derived from HSE06, and from the study of doping limits (r2SCAN, against HSE06's band edges) predicts that Rb27Li5Si32 in P1, #1 has a span between the two doping limits of 0.55 eV.

DFT-r2SCAN predicts that Sm3IrIn5 in P321, #150 has a volume of 25.2 Å³/atom.

optB86b-vdW predicts that GaAlTe2 in Cm, #8 has a net moment of 0.00 μB/atom.

a hydrogen-like model (on r2SCAN's band mass) predicts that interstitial H in PdSiSe in Pca21 (remark: a hydrogen-like estimate) has a defect's donor level, below the conduction-band bottom of 0.00 eV and a defect's deepest level, from the nearer band edge of 0.00 eV.

r2SCAN+rVV10 predicts that a (0 1 0)-oriented AgCoSbTe3 surface in P21, #4 (without spin polarization) has a surface energy of 0.53 J/m2.

DFT-r2SCAN predicts that a (0001)-oriented zirconium tin carbide MAX phase surface has an adsorption energy of whole H2O in r2SCAN of -0.83 eV.

DFT-r2SCAN predicts that Rh7AsP3 in R3m, #160 has a volume of 15.2 Å³/atom.

r2SCAN+U+rVV10 predicts that nickelous nitrate (Ni(NO3)2) in R-3, #148 has an energy of formation of -0.59 eV/atom. Experiment gives Ni(NO3)2 (phase not stated) a formation enthalpy of -99.2 kcal/mol, or -0.478 eV/atom (298 K).

r2SCAN+rVV10 gives Be4As2O in R-3, #148 a net moment of 0.00 μB/atom.

DFT-r2SCAN gives a (1 1 0)-oriented Mg2MnNi2Cu surface in Cmcm, #63 a surface energy of 1.55 J/m2.

r2SCAN+rVV10 gives tetrachloroplumbane (PbCl4) in C2/c, #15 a net moment of 0.00 μB/atom.

DFT-r2SCAN predicts that Ba2Sr2Ca2H7Cl4F in Pmm2, #25 has a net moment of 0.00 μB/atom.

DFT-r2SCAN gives Co2OsGe4Te2 in P21/c, #14 an energy of formation of -0.04 eV/atom.

DFT-r2SCAN gives BaMg2PtCu in P4/nmm, #129 an energy of formation of -0.44 eV/atom.

r2SCAN+rVV10 predicts that Ba2SnS4 in P21/c, #14 has a binding energy of a hydrogen-like donor of 57.5 meV, an orbital radius of a hydrogen-like donor of 10.4 Å and a static permittivity that screens a point charge of 12.5.

r2SCAN+U gives Y8BiMn7O24 in P-1, #2 a net moment of 0.70 μB/atom.

r2SCAN+rVV10 gives Mg2TeSe in P63/mmc, #194 a volume of 23.1 Å³/atom.

DFT-r2SCAN predicts that strontium monosilicide (SrSi) in I41/acd, #142 has a net moment of 0.00 μB/atom.

DFT-r2SCAN predicts that a (1 0 0)-oriented In3GaN4 surface in Pmn21, #31 has a surface energy of 1.59 J/m2.

vdW-DF3-opt2 predicts that AsP6 in P2 has an energy of formation of 0.04 eV/atom.

r2SCAN+rVV10 gives CaSnTe2 in Fd-3m a bulk modulus of 43 GPa.

DFT-r2SCAN gives hexagonal digallium trisulfide in P61, #169 an electronic permittivity by r2SCAN of 5.46. Experimentally, Ga2S3 (γ, F-43m) has an electronic permittivity of 5.8 (298 K, infrared reflectivity).

DFT-r2SCAN predicts that CsMgBi in P4/nmm, #129 has a volume of 38.7 Å³/atom.

DFT-r2SCAN predicts that Pr4Th6H6Se15 in P63/m, #176 has a density of 7.58 g/cm³ and an energy above competing phases of -17 meV/atom.